Q: What does DFT (r2SCAN) give for a Ga atom (bonded to 4 O; 3.58 Å from the defect) at an O vacancy holding two H (charge +2; as one H on metal and a hydroxyl; the missing O was bonded to 2 In and 1 Ga; nearest metals Ga at 1.8 Å, In at 2.3 Å, In at 2.4 Å, Ga at 3.2 Å and In at 3.4 Å) in a-InGaZnO₄ (low density, 5.24 g/cc) (remark: not checked against measurements; a learned potential made the glass; without the cell's charged background, about 0.2 eV higher per unit of positive charge; with the core hole its sign may differ)?
A: The initial-state Ga 1s core-level shift (CLS) from the mean Ga binding energy in the defect-free film is 0.39 eV and the ΔEB(Ga 1s, initial state) with respect to the same site in the defect-free cell is -0.05 eV.

Task: estimate the RPBE//rev-vdW-DF2 result for the reaction SiI* → I* + Si* on Si-terminated NiSi2(111) (remark: not checked against measurements).
Answer: ΔEr (each adsorbed species calculated separately) -0.46 eV

Task: estimate the ωB97M-V//r2SCAN+rVV10 result for the reaction O-H* + HfCp(OMe)3 → O-Hf(C5H5)(OMe)2* + MeOH (HfCp(OMe)3 = (cyclopentadienyl)trimethoxohafnium) at a full inhibitor layer of bis(dimethylamino)dimethylsilane (bound by SiMe2(NMe2)2 + H* → SiC4H12N* + C2H7N; 2.1 per nm²) on amorphous SiO2 with 4.1 OH per nm² (1.45 nm² cell) (remark: not checked against measurements; one patch of a glass that a learned potential made; the slab has a lower form).
Answer: energy of the transition state with respect to the separated reactants -0.30 eV, activation barrier from the adsorbed state 0.63 eV, ETS(inhibited) − ETS(uninhibited), each at its best site 0.78 eV, ΔE, separated reactants → adsorbed products -0.93 eV and reaction energy from the separated reactants to the separated products -0.43 eV

Q: What does ωB97M-V/C-PCM//B3LYP-D4 give for the Si-H cleavage reaction between the HF₂⁻ anion and SiGe in aqueous media (cluster model: SiH(GeH₃)₂-H) (3 further explicit waters, etchant at 1 mol/L, associative path) (remark: this method missed its lab check)?
A: The Gibbs free energy of activation ΔG‡ at 25 °C for the greatest climb from the reactants or any previously reached minimum is 82.5 kJ mol⁻¹ and the base-10 logarithm of the per-bond Eyring rate in s⁻¹ at 25 °C and an etchant concentration of 1 mol L⁻¹ is -1.7.

Task: estimate the DFT-PBEsol result for cation-codoped polar orthorhombic ZrO₂ containing Ca (3.12% of cation sites) and Nb (6.25% of cation sites) (stress-free, one quasi-random Zr29Nb2CaO64 cell, single domain, axis 1 the long one and 3 along the polarization as counted from fluorite) (remark: not checked against measurements).
Answer: piezoelectric strain constant d33 -2.4 pm/V, piezoelectric strain constant d31 -3.0 pm/V, piezoelectric strain constant d32 -3.1 pm/V, piezoelectric strain constant d15 -3.1 pm/V, piezoelectric strain constant d24 10.6 pm/V and thin-film piezoelectric coefficient d33,f along c, substrate-clamped -4.33 pm/V

Q: What does rev-vdW-DF2//r2SCAN+rVV10 give for initially bare anatase TiO2(101), after replacing 0.9 O per nm² by S (1.16 nm² cell)?
A: The vacuum level offset between the modified and unmodified surfaces (modified minus unmodified), referenced to the bulk-like region of the slab is 0.14 eV.

Q: What does r2SCAN+rVV10 give for the reaction Mo(CO)6 → MoC6O6(NH2)* (in which the surface's Si-N bond parts, with what it took from the surface in brackets) at a full inhibitor layer of butyltrihydroxysilane (bound by Si(nBu)(OH)3 + NH2* → SiC4H11O3* + NH3; 3.4 per nm²), less one molecule per cell, on amorphous Si3N4 with 4.3 NH2 and 4.3 NH per nm² (1.16 nm² cell) (remark: one patch of a glass that a learned potential made; the reference layer relaxed to a lower form; the slab has a lower form)?
A: The atoms-in-molecules (AIM) charge of the reacting Si atom at the transition state is 3.07 e, the atoms-in-molecules (AIM) charge of the reacting N atom at the transition state is -1.34 e, the atoms-in-molecules (AIM) charge of the reacting C atom at the transition state is 0.94 e and the atoms-in-molecules (AIM) charge of the reacting O atom at the transition state is -1.37 e.

Q: What does ωB97M-V//r2SCAN+rVV10 give for the reaction O-[C3H9Si]* + HfCl4 → O-HfCl3* + [C3H9Si]Cl at a full inhibitor layer of (dimethylamino)trimethylsilane (bound by SiMe3(NMe2) + H* → SiC3H9* + C2H7N; 2.7 per nm²), less one molecule per cell, on a-MoO₃ surface (4.1 OH nm⁻²) representing the native oxide of molybdenum (1.46 nm² cell) (remark: not checked against measurements; one patch of a glass that a learned potential made)?
A: The energy of the transition state with respect to the separated reactants is 0.71 eV, the activation barrier from the adsorbed state is 1.95 eV, the ΔE, separated reactants → adsorbed products is -0.73 eV and the reaction energy from the separated reactants to the separated products is 0.04 eV.

Task: estimate the DD-r2SCAN result for Sb on N's site in wurtzite AlN (P63mc) (in its lowest form at each charge) (remark: not checked against measurements).
Answer: lowest eigenvalue of the elastic dipole tensor in charge state 0 (positive for lattice expansion) 30.8 eV, median of the three elastic dipole tensor eigenvalues for the defect with charge 0 (positive when the crystal tends to expand) 34.3 eV and maximum eigenvalue of the elastic dipole tensor Pij for q = 0 (positive = expansive) 34.3 eV

Task: estimate the RPBE result for a single Cu adatom on one layer of pseudomorphic Mo on Ru(0001) (remark: the same calculation in r2SCAN+rVV10 missed its lab check on metal adatoms; the added element's arrangement is assumed).
Answer: E_ads (vs. isolated atom, negative = bound) -3.074 eV

Task: estimate the r2SCAN+rVV10 result for tetragonal (P42/nmc) Hf0.5Zr0.5O2 with Ga on 6.25% of the cation sites and Ta on 6.25% of the cation sites (stress-free, one quasi-random Hf14Zr14Ga2Ta2O64 cell) (remark: the tetragonal cell is distorted, and is tetragonal only on average; the cell is held, and may deform if free).
Answer: effective frequency of the polar lattice vibrations 211 1/cm

Task: estimate the HSE06 + Boltzmann transport with a constant mean free path result for WNi₄ (I4/m) (r2SCAN structure) (remark: the same calculation in r2SCAN missed its lab check).
Answer: ordinary low-field Hall coefficient RH for B ∥ a at 295 K (negative for electrons) 0.726 ×10⁻¹⁰ m³/C, ordinary Hall resistivity per unit field ρH/B at 295 K for weak B along c (negative for electron-like conduction) 0.479 ×10⁻¹⁰ m³/C and direction-averaged ordinary low-field Hall coefficient RH at 295 K (negative for electrons) 0.644 ×10⁻¹⁰ m³/C

Q: What does LC-ωPBE-D3(BJ)/SMD//B3LYP-D4 give for the aqueous cleavage of the Si-O bond of Si(CH3)2(CH2OC(O)(C(CH3)(=CH2)))-OCH2CH3 by OH⁻ (3 further explicit waters, etchant at 1 mol/L, associative path) (remark: this method missed its lab check)?
A: The Gibbs free energy of activation ΔG‡ at 25 °C for the greatest climb from the reactants or any previously reached minimum is 66.7 kJ mol⁻¹ and the base-10 logarithm of the per-bond Eyring rate in s⁻¹ at 25 °C and an etchant concentration of 1 mol L⁻¹ is 1.1.

Task: estimate the CCSD(T)//PBE0-D3(BJ) result for the gas-phase reaction Si(CH3)3(OC(CH3)(CHC(CH3)(O))) → Si(CH3)3(OC(CH2)(CHC(CH3)(O))) + H (remark: not checked against measurements).
Answer: enthalpy of reaction at 298 K 370.5 kJ mol⁻¹

Q: What does RPBE on r2SCAN+rVV10 geometries give for a ferroelectric o-phase (Pca21) Hf₀.₅Zr₀.₅O₂ (001) layer between two grounded Hf (0001) contacts (8 cation planes thick, ordered alloy, hcp Hf strained to fit the film, abrupt single-domain model, polarization counted from cubic fluorite) (remark: the same calculation in HSE06 missed its lab check; the electrode is strained by up to 5.1%)?
A: The electron injection barrier at the electrode from which the polarization points away is 0.84 eV, the n-type Schottky barrier with polarisation pointing towards the interface is 1.22 eV, the hole SBH at the interface on the tail side of the polarization vector is 3.32 eV and the hole Schottky barrier height with polarization pointing toward the interface is 2.95 eV.

Task: estimate the PBE0-D3(BJ)//ωB97X-D3(BJ) result for the gas-phase dissociative ionization e⁻ + CH3CHFCH3 → iPr + F⁺ + 2 e⁻ (parent molecule: 2-fluoropropane).
Answer: thermochemical onset at 0 K 22.16 eV

Q: What does r2SCAN+rVV10 give for reconstructed, F-bearing fluorinated monoclinic ZrO₂(1̄11) after substitution of F for O (1.5 O sites per nm², 2 F per site) (1.33 nm² cell) (remark: a rebuilt layer, which a real surface needn't reach)?
A: The mean Bader charge before the modification, lifted surface Zr bonded to 2 F of the added atoms is 2.78 e, the post-modification mean Bader charge, lifted surface Zr bonded to 2 added F is 2.87 e, the mean length of the intact back bonds to F before the modification (lifted surface Zr bonded to 2 F of the added atoms) is 2.151 Å and the mean length of the intact back bonds to F after the modification (lifted surface Zr bonded to 2 F of the added atoms) is 2.086 Å.

Task: estimate the ωB97X-D3(BJ) result for gaseous Al(CH3)I2.
Answer: net dipole moment 1.76 D

Task: estimate the spin-polarized r2SCAN+rVV10 on geometries relaxed without spin result for a wurtzite Al₀.₆₇Sc₀.₃₃N(0001) film sandwiched between two Pt(111) electrodes under short-circuit boundary conditions (8 cation planes thick, ordered alloy with zigzag chains of the rarer cation, fcc Pt strained to fit the film, abrupt single-domain model, with 1/3 N removed and 1/3 O added for each outermost cation at its top interface, polarized toward the top interface) (remark: not checked against measurements; includes any change in the interface's reconstruction).
Answer: energy change from the stoichiometric interface (relative to N2 and O2 at 0 K, uncorrected) -3.62 eV per N replaced

Q: What does r2SCAN ΔSCF on r2SCAN+rVV10 geometries give for a surface Ti atom (bonded to 6 Si, and to N of the adsorbate; 0.1 Å below the adsorbate-free surface's top heavy atom) beside intact adsorbed N2 on clean C54 TiSi₂(001) surface (coverage 0.64 per nm²) (remark: its lab check passed, but had no case like this; the thin slab distorts; the surface is metastable, as it has a lower form; a bond of the surface opens)?
A: The Ti 2p3/2 binding energy shift relative to the substrate peak is 0.45 eV, the initial-state term of ΔEB(Ti 2p3/2) relative to the substrate line is 0.71 eV and the core-hole screening contribution to the Ti 2p3/2 BE shift relative to the substrate signal is -0.26 eV.

Task: estimate the ωB97M-V//ωB97X-D3(BJ) result for the process CH₂F₂(g) + e⁻ → CHF₂(g) + H⁺(g) + 2e⁻.
Answer: thermochemical onset at 0 K 17.74 eV

Task: estimate the HSE06 on r2SCAN geometries result for an O atom (bonded to 3 In and 1 Ga; 2.95 Å from the defect) at interstitial H (charge -1; as H on metal; nearest metals Ga at 1.6 Å, Ga at 2.5 Å, Ga at 2.5 Å, In at 2.9 Å and Ga at 3.2 Å) in amorphous In-Ga-O with In:Ga = 1:1 (remark: such values missed their lab check; a learned potential made the glass; usually not the lowest form at this charge).
Answer: oxygen-17 quadrupolar coupling C_Q -1.60 MHz

Q: What does ωB97M-V/C-PCM//B3LYP-D4 give for the process H₂O₂ + Si(GeH₃)₃(OSiH₃) → H₂O + Si(GeH₃)₂(OGeH₃)(OSiH₃) in the aqueous phase (undissociated molecules at 1 mol/L in pure water, no explicit solvent) (remark: checked against only a few measurements)?
A: The reaction free energy at 25 °C is -443.8 kJ mol⁻¹.

Q: What does scalar-relativistic LDA give for an isolated pair of neutral Fe and Lu atoms (lowest electronic state found, relative to the separate atoms) (remark: not checked against measurements)?
A: The interaction energy at a separation of 0.3 Å is 10110.8 eV, the interaction energy at a separation of 0.35 Å is 6701.0 eV, the interaction energy at a separation of 0.4 Å is 4520.0 eV, the interaction energy at a separation of 0.45 Å is 3123.9 eV, the interaction energy at a separation of 0.5 Å is 2218.5 eV and the interaction energy at a separation of 0.6 Å is 1184.6 eV.